alpha-cristobalite SiO$_2$ (101) surface carrying 4.9 × 10¹⁴ single silanols/cm², band of the O-H stretch of OH bonded to Hf (the higher in wavenumber of 2 such; one mode per cell) at the reacting site after the step O-HfCl2(OH)* + H2O → O-HfCl(OH)2* + HCl (earlier: HfCl4 binds at O-H and loses Cl as HCl, then H2O replaces the grafted group's Cl with OH, releasing HCl), 1.6 nm² supercell by r²SCAN+rVV10 (remark: the product may have lower forms) => average length of the stretching bonds 0.953 Å, longitudinal Cartesian force constant between the bonded atoms 53.6 eV/Å²